First-principles data

formula & space group & system & functional & remark & result \\
\hline
Be7MgS5Se3 & P3m1, trigonal & - & GGA-PBEsol & - & elastic constant C13 38.58 GPa; elastic constant C33 183.4 GPa; elastic constant C44 33.57 GPa; Voigt-Reuss-Hill Poisson ratio ν_VRH 0.265; polycrystalline longitudinal sound velocity 6.802 km s⁻¹; S-wave velocity of the polycrystalline material 3.845 km s⁻¹ \\
CoRu5TaW & Immm, orthorhombic & - & GGA-PBEsol & - & bulk modulus B0 316 GPa \\
AuCu2InSn2 & P-4m2, tetragonal & - & SevenNet-l3i5 (machine-learned potential) & without LO-TO splitting & maximum zone-center phonon frequency (no LO-TO splitting) 148 cm-1 \\
C2HfNbTa & Imm2, orthorhombic & ε_biax = +2% in the (001) plane, all other strains zero & MACE-MPA-0 (machine-learned potential) & - & lowest ω_opt(Γ) (< 0 if imaginary) 99.59 cm-1 \\